Computed values

FeVO₄ (iron(III) vanadate) (Cmcm, #63) | r2SCAN+U | magnetic moment 0.0 μB per atom
Cl₇CsPu₂ (Cmmm, #65) | r2SCAN+U | magnetic moment 0.0 μB per atom
AgBr₆Li₂Mn (P1, #1) | r2SCAN+U+rVV10 | magnetic moment 0.4 μB per atom
C₈H₂₂N₈NiO₁₀ (P1̄, #2) | r2SCAN+rVV10 | magnetic moment 0.0 μB per atom